First-principles data

We ran DFT (PBEsol) on Y2NiPdSi in Cm and found that its density of states within about 0.4 eV of the Fermi level is 0.675 states/eV per atom and its energy of mixing from Y2Ni2Si and Y2Pd2Si in the Immm structure is 1.595 meV/atom.
When the (100) surface of SrO3 in Aea2 (8.8 Å film) is calculated with HSE12, the ionization energy is 5.49 eV.
We ran BEEF-vdW on a neutral missing As atom (VAs) (site 5 of 5) in Ga₆InAs₅Sb₂ in Imm2 (28-atom simulation cell, with respect to the elemental phases) and found that its formation energy is 2.56 eV.
We ran HSE06 hybrid DFT on a neutral Cl vacancy (site 1 of 2) in Li2AgBiCl6 in R3 (30-atom cell, from the pure elements) and found that its formation energy is 2.56 eV.
We ran r2SCAN+rVV10 on a neutral missing Co atom (VCo) in Al₈Co₄Sc in I4/mmm (supercell size: 26 atoms) and found that its density of states within about 0.4 eV of the Fermi level is 0.554 states/eV per atom.
We ran DFT (PBEsol) on AuYO₂(101̄0) surface in P6₃/mmc (thickness t = 12.2 Å) and found that its ionization energy is 5.53 eV.
We ran r2SCAN meta-GGA on ordered Y₂HfAs₂.₅P₀.₅ in Cm and found that its volume is 22.4 Å³/atom.
We ran DFT (PBEsol) on ordered Mg₀.₂₅Zn₀.₇₅LaSn in C2/m (remark: doubtful: it relaxed to a cell whose proportions differ from the given one's by over 8%) and found that its density of states within about 0.4 eV of the Fermi level is 0.557 states/eV per atom, its shear modulus (Hill average) is 33.71 GPa, its Young's modulus (Hill average) is 85.05 GPa, its highest zone-centre vibration of the computed cell is 254.4 cm⁻¹, its energy of mixing from MgLaSn and ZnLaSn in the I4/mmm structure is 4.536 meV/atom and its Poisson's ratio (Hill average) is 0.262.
When Y₂CaO₄ in Cmcm is calculated with HSE06 hybrid DFT, the calculated band gap is 4.67 eV.
We ran HSE06 hybrid DFT on a neutral missing Y atom (VY) (next to 7 Au, 1 Sn and 6 Y) in SnAu₅Y₆ in Cmmm (36-atom simulation cell, with respect to the elemental phases) (remark: doubtful: it includes the strain energy of another functional's geometry) and found that its formation energy is 1.77 eV.
When the (100) surface of Na4LiI5 in Immm (6.7 Å film) is calculated with r2SCAN+D4, the surface energy is 0.28 J/m2.
When ordered SnS₀.₅SeTe₀.₅ in Imm2 is calculated with r2SCAN meta-GGA, the elastic Debye temperature is 209.5 K.
We ran DFT (PBEsol) on Si substituting for P (site 4 of 6) in GaAl2P3 in Pm (1 in 12) and found that its substitution energy is 2.00 eV.
We ran SevenNet-0 (machine-learned potential) on FeNi2Pt4 in Immm and found that its bulk modulus is 218 GPa.
We ran r2SCAN meta-GGA on a neutral Ag-on-Ir antisite in MgIrAgIn in F-43m (32-atom cell, from the pure elements) (remark: doubtful) and found that its formation energy is 0.37 eV.
We ran r2SCAN meta-GGA on O-site Cl (ClO) in GaPOS₃ in P1 (Cl doping level: 25%) (remark: doubtful) and found that its calculated widest gap near the Fermi level is 1.105 eV.